| formula | case | theory | remark | result |
|---|---|---|---|---|
| c-[CH(O)CH₂CH₂CHCHCH]* + O* → c-[CCH(O)CH₂CH₂CHCH]* + OH* on Ru(101̄1) | - | harmonic transition-state theory on RPBE//rev-vdW-DF2 | - | log10(kf/s⁻¹) at 200 °C, per site at unit coverages 0.4; log10(kf/s⁻¹) at 300 °C, per site at unit coverages 2.7; log10(kf/s⁻¹) at 400 °C, per site at unit coverages 4.3; base-10 logarithm of the per-site reverse rate constant in s⁻¹ at 300 °C and unit coverages 6.5 |
| the reaction Al(CH3)Cl* → Al(CH3)* + Cl* on Al/Sc-terminated Al3Sc(111) | - | harmonic transition-state theory on RPBE//rev-vdW-DF2 | - | log10 of the forward rate coefficient in s⁻¹ at 200 °C 11.2; log10 of the forward rate coefficient in s⁻¹ at 300 °C 11.5; log10 of the forward rate coefficient in s⁻¹ at 400 °C 11.7; base-10 logarithm of the per-site reverse rate constant in s⁻¹ at 300 °C and unit coverages 11.9 |
| CH₃CH₂CH₂_ad → CH₃CHCH₂_ad + H_ad on PtSi (011) (Si-terminated, axes b < a < c) | - | harmonic transition-state theory on optB88-vdW//rev-vdW-DF2 | the same calculation in rev-vdW-DF2 missed its lab check on barriers | log10 of the forward rate coefficient in s⁻¹ at 200 °C 0.5; log10 of the forward rate coefficient in s⁻¹ at 300 °C 2.6; log10 of the forward rate coefficient in s⁻¹ at 400 °C 4.2; base-10 logarithm of the per-site reverse rate constant in s⁻¹ at 300 °C and unit coverages 1.7 |
| the reaction CH2CO* → CH2C* + O* on Mo(321) | - | harmonic transition-state theory on r2SCAN+rVV10//rev-vdW-DF2 | the same calculation in rev-vdW-DF2 missed its lab check on barriers | log10 of the forward rate coefficient in s⁻¹ at 200 °C 9.5; log10 of the forward rate coefficient in s⁻¹ at 300 °C 10.2; log10 of the forward rate coefficient in s⁻¹ at 400 °C 10.6; base-10 logarithm of the per-site reverse rate constant in s⁻¹ at 300 °C and unit coverages -5.5; log10 of the reaction probability per incident gas molecule at 300 °C 0.0 |
| elementary step hfac* + CH₃CH₂OH* → H(hfac)* + CH₃CH₂O* over Ir(111) | Hhfac: hexafluoroacetylacetone (enol), hfac: hexafluoroacetylacetonate | harmonic transition-state theory on r2SCAN+rVV10//rev-vdW-DF2 | the same calculation in rev-vdW-DF2 missed its lab check on barriers; a lower minimum lies just before the saddle | log10(kf/s⁻¹) at 200 °C, per site at unit coverages 11.7; log10(kf/s⁻¹) at 300 °C, per site at unit coverages 11.7; log10(kf/s⁻¹) at 400 °C, per site at unit coverages 11.7 |
| reaction AlH2(acac)* → AlH(acac)* + H* on Cu(111) | acac: acetylacetonate | harmonic transition-state theory on RPBE//rev-vdW-DF2 | the saddle is mainly another motion than the bond's breaking; further bonds break past the saddle | log10 of the forward rate coefficient in s⁻¹ at 200 °C 13.0; log10 of the forward rate coefficient in s⁻¹ at 300 °C 13.1; log10 of the forward rate coefficient in s⁻¹ at 400 °C 13.1; base-10 logarithm of the per-site reverse rate constant in s⁻¹ at 300 °C and unit coverages 10.9; log10 of the reaction probability per incident gas molecule at 300 °C -2.7 |
| loss of one H atom from adsorbed CH₃OH to the Rh(111) surface, leaving CH₃O* and H*, at a CO precoverage of 9.9 per nm² | lateral cell area: 1.01 nm² | harmonic transition-state theory on r2SCAN+rVV10//rev-vdW-DF2 | the same calculation in rev-vdW-DF2 missed its lab check on clean surfaces' barriers; the barrier may be too high, as the path starts above the reactants' lowest state; the slab's lower magnetic state isn't used | log10 of the forward rate coefficient in s⁻¹ at 200 °C -0.6; log10 of the forward rate coefficient in s⁻¹ at 300 °C 1.8; log10 of the forward rate coefficient in s⁻¹ at 400 °C 3.4; base-10 logarithm of the per-site reverse rate constant in s⁻¹ at 300 °C and unit coverages 4.0; log₁₀ of the reaction probability per gas-surface collision at 300 °C, without blocking by the layer -7.2 |
| the reaction MoO2N* → MoO2* + N* on Mo/N-terminated β-Mo2N(001) | - | harmonic transition-state theory on r2SCAN+rVV10//rev-vdW-DF2 | the same calculation in rev-vdW-DF2 missed its lab check on barriers | log10 of the forward rate coefficient in s⁻¹ at 200 °C 3.6; log10 of the forward rate coefficient in s⁻¹ at 300 °C 5.3; log10 of the forward rate coefficient in s⁻¹ at 400 °C 6.4; base-10 logarithm of the per-site reverse rate constant in s⁻¹ at 300 °C and unit coverages 1.5 |